Q: What does r2SCAN meta-GGA give for Pt₂GaSn (Pnma, orthorhombic)?
A: The calculated SOC-corrected band gap is 0.00 eV.

Task: estimate the HSE06 hybrid DFT result for Ti3Ni2Pt2As4 (Pm).
Answer: calculated SOC-corrected band gap 0.00 eV

Task: estimate the r2SCAN+rVV10 result for Ba₂ScHfSe₆ (Fm-3m, cubic).
Answer: calculated SOC-corrected band gap 0.00 eV

Task: estimate the HSE06 hybrid DFT result for Ba₂AgAuBi₂ (P-6m2, hexagonal).
Answer: calculated SOC-corrected band gap 0.08 eV

Task: estimate the r2SCAN meta-GGA result for SrMg5Sn2 (Immm).
Answer: calculated SOC-corrected band gap 0.00 eV

Task: estimate the HSE06 hybrid DFT result for K4Pm3AcO8 (R-3m) (remark: 4f levels left out).
Answer: calculated SOC-corrected band gap 4.67 eV

Task: estimate the r2SCAN meta-GGA result for Sr3Pd6PtB2 (R-3m).
Answer: calculated SOC-corrected band gap 0.00 eV

Task: estimate the r2SCAN meta-GGA result for La₄Rh₂Au₅ (P2/m, monoclinic).
Answer: calculated SOC-corrected band gap 0.00 eV

Q: What does HSE06 hybrid DFT give for TiWN₂ (P4/mmm, tetragonal)?
A: The calculated SOC-corrected band gap is 0.00 eV.

Q: What does HSE06 hybrid DFT give for Ba₈CaB₆N₁₂ (Pm-3m, cubic)?
A: The calculated SOC-corrected band gap is 3.19 eV.

Task: estimate the r2SCAN meta-GGA result for Y₂Pd₄AuGe₃ (P-4m2, tetragonal).
Answer: calculated SOC-corrected band gap 0.00 eV

Q: What does r2SCAN meta-GGA give for Ni₂Rh₄IrPt (P4/mmm, tetragonal)?
A: The calculated SOC-corrected band gap is 0.00 eV.